Calculated properties

r²SCAN predicts that CuGaAl4Se8 [P-42m] has a mean Bader charge (Cu) of 0.42 e, a mean Bader charge (Ga) of 1.08 e, a mean Bader charge (Al) of 2.21 e and a mean Bader charge (Se) of -1.29 e.
r2SCAN+rVV10 predicts that Ni1 Pt2 Se6 [C2/m, #12] has a mean Bader charge (Ni) of 0.52 e, a mean Bader charge (Pt) of 0.18 e and a mean Bader charge (Se) of -0.15 e.
r²SCAN gives In5 Sc6 Sn1 [Immm, #71] a mean Bader charge (Sc) of 1.24 e, a mean Bader charge (In) of -1.19 e and a mean Bader charge (Sn) of -1.45 e.
r²SCAN gives Ga6 Pd5 Y3 [Pmmn, #59] a mean Bader charge (Y) of 1.74 e, a mean Bader charge (Pd) of -1.08 e and a mean Bader charge (Ga) of 0.03 e.
r²SCAN predicts that Cu3 Ge1 Mn2 [P6_3/mmc, #194] has a mean Bader charge (Mn) of 0.71 e, a mean Bader charge (Cu) of -0.32 e and a mean Bader charge (Ge) of -0.47 e.
r2SCAN+rVV10 predicts that Cs1 Li1 Pa1 Te3 [P2_1/m, #11] has a mean Bader charge (Cs) of 0.79 e, a mean Bader charge (Li) of 0.87 e, a mean Bader charge (Pa) of 1.92 e and a mean Bader charge (Te) of -1.19 e.
r²SCAN predicts that Ca2 Cu1 Pd3 Sn4 [P-4m2, #115] has a mean Bader charge (Ca) of 1.45 e, a mean Bader charge (Pd) of -0.98 e, a mean Bader charge (Cu) of -0.31 e and a mean Bader charge (Sn) of 0.09 e.
r²SCAN predicts that Na1 O8 Pd6 Y1 [Pm-3, #200] has a mean Bader charge (Na) of 0.89 e, a mean Bader charge (Y) of 2.22 e, a mean Bader charge (Pd) of 0.84 e and a mean Bader charge (O) of -1.02 e.